With r²SCAN, we obtain for Al2PtCa (11-20) (R3m, rhombohedral) (8.6 Å thin film) a mean distance to the nearest neighbour of 2.597 Å, a distance between the film's outermost nuclei of 6.918 Å and a shortest distance between two atoms of 2.462 Å.

With r2SCAN-L, we obtain for In5Ir2Ba (Immm, orthorhombic) a computed band gap of 0.0 eV.

Calculations on a cobalt-on-nickel substitution (Co_Ni) in SnNiIn (F-43m, cubic) (on 1 of 8 sublattice sites) with PBEsol yield a density of states within about 0.4 eV of the Fermi level of 0.429 states/eV per atom.

Calculations on the (110) surface of Nb3In (P4/mmm) (4.8 Å film) with r2SCAN+SOC yield a density of states within about 0.2 eV of the Fermi level of 1.232 states/eV per atom.

With rev-vdW-DF2, we obtain for a tantalum-on-zirconium substitution (Ta_Zr) (next to 4 S and 2 Se) in ZrSSe (Pm, monoclinic) (on 1 of 8 sublattice sites) (remark: doubtful: it includes the strain energy of another functional's geometry) a substitution energy of 2.0 eV.

With HSE06, we obtain for a neutral C vacancy (next to 4 Hf and 2 Ti) in HfTi2C3 (I4/mmm) (30-atom cell, from the pure elements) (remark: doubtful: it includes the strain energy of another functional's geometry) a formation energy of 0.7 eV.

Calculations on a bismuth-on-zinc substitution (Bi_Zn) in ZnBF5 (C2/c, monoclinic) (on 1 of 4 sublattice sites) with HSE06 yield a computed widest gap near the Fermi level of 4.235 eV, a computed gap between filled and empty levels of 2.428 eV and a net spin moment of the cell of 1 μB.

Calculations on Mn4SnO8 (C2/m) with LAK (remark: not the ground state) yield a largest spin moment on one atom of 3.777 μB.

Calculations on a silicon-on-carbon substitution (Si_C) in Al2Mn2YC (P4/mmm, tetragonal) (on 1 of 4 sublattice sites) with PBEsol yield a density of states within about 0.4 eV of the Fermi level of 0.528 states/eV per atom, a spin polarisation near the Fermi level of -12.66 %, a net spin moment of the cell of 6.172 μB and a largest spin moment on one atom of 1.354 μB.

Calculations on a neutral bismuth-site vacancy (V_Bi) (site 1 of 3) in Bi3Sc2SbTe9 (P1, triclinic) (vs. pure elements, 30 atoms/cell) with r2SCAN+D3(BJ) yield a formation energy of 2.1 eV.

Calculations on Pd2ZrMg (Fm-3m, cubic) with mBEEF yield a volume of 17 Å³/atom.

With PBEsol, we obtain for NiRu3Mo2 (P3m1, trigonal) a density of states within about 0.2 eV of the Fermi level of 1.053 states/eV per atom, a shear modulus (Hill average) of 122.2 GPa, a Young's modulus (Hill average) of 321.8 GPa, an elastic constant C11 of 448.1 GPa, an elastic constant C12 of 246.8 GPa and an elastic constant C13 of 180.1 GPa.

With HSE06, we obtain for Al3V2 (110) (P4132, cubic) (9.4 Å thin film) a work function of 4.2 eV.

Calculations on a (101) slab of CoNb2 (thickness of about 10 Å, with substitution of the outermost Co by Ni) with HSE06 yield a work function of 4.0 eV.

Calculations on Ga2Ge2O7 (C2/c, monoclinic) with r²SCAN yield a computed band gap of 3.5 eV.

Calculations on Fe substituting for Cu (site 1 of 4) in Mg3ZrCu8 (P3m1) (1 in 24) with r2SCAN+rVV10 (remark: doubtful: it includes the strain energy of another functional's geometry) yield a substitution energy of 0.8 eV.